formula  space group  method  remark  relative energy E_rel (reference: C2221 structure) [meV atom⁻¹]
α-cristobalite silicon(IV) oxide  P4_12_12, No. 92  DFT-LDA  doubtful: it includes the strain energy of another functional's geometry  -1.79